amorphous In-Ga-Zn oxide (In:Ga:Zn = 1:3:2), O atom (bonded to 1 Ga and 2 Zn; 2.93 Å from the defect) at an O vacancy (charge 0; the missing O was bonded to 2 Ga and 1 Zn; nearest metals Ga at 1.6 Å, Ga at 1.7 Å, Zn at 1.8 Å, Ga at 3.7 Å and Zn at 3.9 Å) by DFT-r2SCAN (remark: such values missed their lab check; a learned potential made the glass; the sign means little, as η is near 1) => ¹⁷O QCC (C_Q) 4.12 MHz, EFG asymmetry parameter η 0.96
3C-SiC (F-43m), interstitial Ge, in the lowest form on its migration path by DFT-PBEsol (remark: a rival form or path lies close; not checked against measurements) => lowest eigenvalue of the elastic dipole tensor in charge state 0 (positive for lattice expansion) 16.0 eV, second-largest principal component of the elastic dipole tensor for charge state 0 (positive if the defect expands the lattice) 33.9 eV, largest eigenvalue of the defect force-dipole tensor at charge 0 (positive when the defect expands the lattice) 46.0 eV
CoCl2(10-14), reaction Co(CH3CN)* + 2 Cl* → Co vacancy + CoCl2(CH3CN)(g) at a top Co atom (originally bonded to 5 Cl), 1.49 nm² cell by rev-vdW-DF2//r²SCAN+rVV10 (remark: not checked against measurements) => E_des of the etch product 1.87 eV
reaction Al(EtCp)I* → Al(EtCp)* + I* on Al/Ir-terminated IrAl(110) by r²SCAN+rVV10//rev-vdW-DF2 (remark: the same calculation in rev-vdW-DF2 missed its lab check; the barrier may be far too high, as the path may not begin at the reactant's lowest pose; no saddle, as the path falls straight to the products) => energy of the highest point on the proposed path relative to the adsorbed reactant 0.67 eV